First-principles data

Formula & Symmetry & System & Theory & Remark & Result \\
\hline
(11-20)-oriented MgScIr2Ga2 surface & P-3m1, #164 & 8.7 Å film & r2SCAN meta-GGA & doubtful & DOS near EF (about ±0.2 eV) 0.414 states/eV per atom \\
(100)-oriented ZrPd7As2 surface & I4/mmm, #139 & 6.1 Å film & GGA-PBEsol & - & vacuum work function 4.55 eV \\
ordered W0.5Mo0.5Ge0.25Si1.75 & Cm, #8 & V_Si^{0} defect (next to 2 Mo, 5 Si and 3 W), 36-atom cell & HSE06 hybrid DFT & - & DOS near EF (about ±0.4 eV) 0.271 states/eV per atom \\
Nb2CSb & R-3m, #166 & - & TM & - & DOS near EF (about ±0.4 eV) 0.646 states/eV per atom \\
InSiS3 & P-31m, #162 & Al_Si defect, 1 in 6 & HSE06+D3(BJ) & - & computed largest eigenvalue gap in the neighborhood of the Fermi level 0.958 eV; computed HOMO-LUMO gap 0.958 eV; total spin magnetic moment of the cell 1 μ_B; largest on-site spin moment 0.149 μ_B \\
AgAuIn4 & I422, #97 & - & r2SCAN meta-GGA & - & mean atomic volume 22.3 A^3/atom \\
Mg2YPd3 & P4/mmm, #123 & V_Y^{0} defect, 24-atom cell, from the pure elements & r2SCAN meta-GGA & - & formation energy E_f 2.76 eV \\
Hf3Zn3N & Fd-3m & Sr substituting for Hf, 1 in 12 & BEEF-vdW & doubtful: the average over energy may be far from the value at the Fermi level itself, and can even change the other way & DOS near EF (about ±0.4 eV) 0.571 states/eV per atom \\